First-principles data

With DD-r2SCAN, we obtain for Be on Al's site next to Zr on Al's site in wurtzite AlN in P63mc (in its lowest form at each charge) (remark: not checked against measurements) a defect relaxation volume in charge state -1 at E$_{F}$ = E$_{VBM}$ of 5.7 Å^3, a relaxation volume of the defect with charge -1, electron chemical potential at the CBM of -1.3 Å^3, a strain derivative of the defect formation energy, dE_f/dε, for biaxial tension in the (001) plane, q = -1, E$_{F}$ at the VBM of -324 meV/%, a strain derivative of the defect formation energy for uniaxial stress along [100] (tensile strain positive), charge state -1, E$_{F}$ at the VBM, minimum over defect orientations of -130 meV/% and a strain coefficient of the formation energy (tension positive) for uniaxial loading along [100] with free lateral relaxation, most positive over orientations, charge -1, Fermi level at E$_{V}$ of -86 meV/%. Calculations on a boron interstitial in orthorhombic TiSi$_{2}$ in Cmcm (most stable position, B coordination: 3 Si + 2 Ti) with r2SCAN (remark: rough, from a coarse k-mesh) yield a defect relaxation volume of 12.1 Å^3. With PBEsol, we obtain for a hydrogen interstitial in cubic Sc$_{2}$O$_{3}$ (in the energetically most favorable arrangement on its migration route) (remark: a rival form or path lies close; not checked against measurements) a defect relaxation volume in charge state -1 at E$_{F}$ = E$_{VBM}$ of 3.3 Å^3 and a relaxation volume of the defect with charge -1, electron chemical potential at the CBM of 2.4 Å^3. Calculations on fluorine incorporated on the oxygen sublattice paired with fluorine incorporated on the oxygen sublattice in alpha-BeO (ground-state structure at each charge state q) with DD-r2SCAN (remark: not checked against measurements) yield a defect relaxation volume in charge state -2 at E$_{F}$ = E$_{VBM}$ of 17.7 Å^3, a relaxation volume of the defect with charge -2, electron chemical potential at the CBM of 1.4 Å^3, a strain derivative of the defect formation energy, dE_f/dε, for biaxial tension in the (001) plane, q = -2, E$_{F}$ at the VBM of -450 meV/%, a strain derivative of the defect formation energy for uniaxial stress along [100] (tensile strain positive), charge state -2, E$_{F}$ at the VBM, minimum over defect orientations of -246 meV/% and a strain coefficient of the formation energy (tension positive) for uniaxial loading along [100] with free lateral relaxation, most positive over orientations, charge -2, Fermi level at E$_{V}$ of -40 meV/%. Calculations on bismuth incorporated on the tin sublattice in rutile SnO$_{2}$ (ground-state structure at each charge state q) with r2SCAN (remark: not checked against measurements) yield a defect relaxation volume in charge state -1 at E$_{F}$ = E$_{VBM}$ of 15.5 Å^3, a relaxation volume of the defect with charge -1, electron chemical potential at the CBM of 6.9 Å^3, a strain derivative of the defect formation energy, dE_f/dε, for biaxial tension in the (001) plane, q = -1, E$_{F}$ at the VBM of -197 meV/% and a formation energy strain slope, uniaxial tension ∥ [100], q = -1, E$_{F}$ − E$_{VBM}$ = 0 of -39 meV/%. Calculations on scandium incorporated on the gallium sublattice paired with a gallium monovacancy in wurtzite GaN in P6$_{3}$mc (ground-state structure at each charge state q) with HSE06 (remark: not checked against measurements) yield a defect relaxation volume in charge state -1 at E$_{F}$ = E$_{VBM}$ of 8.4 Å^3, a relaxation volume of the defect with charge -1, electron chemical potential at the CBM of 2.3 Å^3, a strain derivative of the defect formation energy, dE_f/dε, for biaxial tension in the (001) plane, q = -1, E$_{F}$ at the VBM of -199 meV/%, a strain derivative of the defect formation energy for uniaxial stress along [100] (tensile strain positive), charge state -1, E$_{F}$ at the VBM, minimum over defect orientations of -69 meV/% and a strain coefficient of the formation energy (tension positive) for uniaxial loading along [100] with free lateral relaxation, most positive over orientations, charge -1, Fermi level at E$_{V}$ of -66 meV/%. With DD-r2SCAN, we obtain for a substitutional carbon atom paired with a substitutional tellurium atom in diamond cubic Si in Fd$\bar{3}$m (ground-state structure at each charge state q) a defect relaxation volume in charge state +1 at E$_{F}$ = E$_{VBM}$ of -5.4 Å^3, a relaxation volume of the defect with charge +1, electron chemical potential at the CBM of -8.1 Å^3, a strain derivative of the defect formation energy, dE_f/dε, for biaxial tension in the (001) plane, q = +1, E$_{F}$ at the VBM of 42 meV/%, a strain derivative of the defect formation energy for uniaxial stress along [110] (tensile strain positive), charge state +1, E$_{F}$ at the VBM, minimum over defect orientations of -38 meV/% and a strain coefficient of the formation energy (tension positive) for uniaxial loading along [110] with free lateral relaxation, most positive over orientations, charge +1, Fermi level at E$_{V}$ of 77 meV/%. Calculations on Sc on Hf's site next to Ta on Hf's site in HfZrO4 in Pc (an ordered alloy, in its lowest form at each charge) with HSE06 (remark: not checked against measurements) yield a relaxation volume in charge state 0 of -3.2 Å^3, a biaxial strain coefficient of the formation energy, (001) plane, tensile strain positive, charge state q = 0 of 59 meV/% and a ∂E$_{form}$/∂ε for [100] uniaxial loading with free lateral relaxation, tensile strain positive, charge 0 of 12 meV/%. With DD-r2SCAN, we obtain for calcium incorporated on the aluminum sublattice paired with an oxygen monovacancy in corundum (Al$_{2}$O$_{3}$) (ground-state structure at each charge state q) (remark: not checked against measurements) a defect relaxation volume in charge state +1 at E$_{F}$ = E$_{VBM}$ of 9.3 Å^3, a relaxation volume of the defect with charge +1, electron chemical potential at the CBM of 17.3 Å^3, a strain derivative of the defect formation energy, dE_f/dε, for biaxial tension in the (001) plane, q = +1, E$_{F}$ at the VBM of -229 meV/%, a strain derivative of the defect formation energy for uniaxial stress along [100] (tensile strain positive), charge state +1, E$_{F}$ at the VBM, minimum over defect orientations of -124 meV/% and a strain coefficient of the formation energy (tension positive) for uniaxial loading along [100] with free lateral relaxation, most positive over orientations, charge +1, Fermi level at E$_{V}$ of -17 meV/%. With r2SCAN, we obtain for gallium incorporated on the zinc sublattice paired with a zinc monovacancy in wurtzite ZnO (ground-state structure at each charge state q) (remark: not checked against measurements) a defect relaxation volume in charge state -1 at E$_{F}$ = E$_{VBM}$ of -0.9 Å^3, a relaxation volume of the defect with charge -1, electron chemical potential at the CBM of -2.5 Å^3, a strain derivative of the defect formation energy, dE_f/dε, for biaxial tension in the (001) plane, q = -1, E$_{F}$ at the VBM of -3 meV/% and a formation energy strain slope, uniaxial tension ∥ [100], q = -1, E$_{F}$ − E$_{VBM}$ = 0 of -1 meV/%. Calculations on beryllium incorporated on the boron sublattice paired with silicon incorporated on the boron sublattice in zincblende BN (ground-state structure at each charge state q) with DD-r2SCAN (remark: not checked against measurements) yield a relaxation volume in charge state 0 of 9.0 Å^3, a minimum dE_f/dε over defect orientations for biaxial tensile strain in the (001) plane, charge state 0 of -369 meV/%, a max. slope of formation energy vs. (001) biaxial tensile strain across orientational variants of the defect, charge 0 of -345 meV/%, a lowest slope of formation energy vs. tensile strain among defect orientations, uniaxial stress along [110], charge 0 of -194 meV/% and a strain derivative of the defect formation energy for uniaxial stress along [110] (tensile strain positive), charge state 0, maximum over defect orientations of -166 meV/%. Calculations on lithium incorporated on the zinc sublattice paired with nitrogen incorporated on the selenium sublattice in zincblende ZnSe in F$\bar{4}$3m (ground-state structure at each charge state q) with DD-r2SCAN (remark: the pair may not be bound; not checked against measurements) yield a defect relaxation volume in charge state -2 at E$_{F}$ = E$_{VBM}$ of -25.7 Å^3, a relaxation volume of the defect with charge -2, electron chemical potential at the CBM of -48.1 Å^3, a strain derivative of the defect formation energy, dE_f/dε, for biaxial tension in the (001) plane, q = -2, E$_{F}$ at the VBM of 88 meV/%, a strain derivative of the defect formation energy for uniaxial stress along [110] (tensile strain positive), charge state -2, E$_{F}$ at the VBM, minimum over defect orientations of 39 meV/% and a strain coefficient of the formation energy (tension positive) for uniaxial loading along [110] with free lateral relaxation, most positive over orientations, charge -2, Fermi level at E$_{V}$ of 50 meV/%. Calculations on a carbon interstitial in cubic Y$_{2}$O$_{3}$ (in the energetically most favorable arrangement on its migration route) with r2SCAN (remark: a rival form or path lies close; not checked against measurements) yield a defect relaxation volume in charge state -2 at E$_{F}$ = E$_{VBM}$ of 12.2 Å^3 and a relaxation volume of the defect with charge -2, electron chemical potential at the CBM of 3.5 Å^3. With r2SCAN, we obtain for a sulfur interstitial in tetragonal MoSi$_{2}$ in I4/mmm (ground-state configuration, 3 Si and 3 Mo around S, matrix Si forced out of lattice positions) (remark: rough, from a coarse k-mesh) a defect relaxation volume of 19.1 Å^3. With DD-r2SCAN, we obtain for Te on P's site in zinc-blende GaP in F-43m (in its lowest form at each charge) (remark: not checked against measurements) a defect relaxation volume in charge state +1 at E$_{F}$ = E$_{VBM}$ of 16.2 Å^3, a relaxation volume of the defect with charge +1, electron chemical potential at the CBM of 13.3 Å^3, a strain derivative of the defect formation energy, dE_f/dε, for biaxial tension in the (001) plane, q = +1, E$_{F}$ at the VBM of -105 meV/% and a formation energy strain slope, uniaxial tension ∥ [110], q = +1, E$_{F}$ − E$_{VBM}$ = 0 of -51 meV/%. With DD-r2SCAN, we obtain for yttrium incorporated on the hafnium sublattice paired with yttrium incorporated on the hafnium sublattice in hafnon (HfSiO$_{4}$) (ground-state structure at each charge state q) (remark: the pair may not be bound; not checked against measurements) a defect relaxation volume in charge state -2 at E$_{F}$ = E$_{VBM}$ of 18.5 Å^3, a relaxation volume of the defect with charge -2, electron chemical potential at the CBM of 10.8 Å^3, a strain derivative of the defect formation energy, dE_f/dε, for biaxial tension in the (001) plane, q = -2, E$_{F}$ at the VBM of -378 meV/%, a strain derivative of the defect formation energy for uniaxial stress along [100] (tensile strain positive), charge state -2, E$_{F}$ at the VBM, minimum over defect orientations of -180 meV/% and a strain coefficient of the formation energy (tension positive) for uniaxial loading along [100] with free lateral relaxation, most positive over orientations, charge -2, Fermi level at E$_{V}$ of -178 meV/%.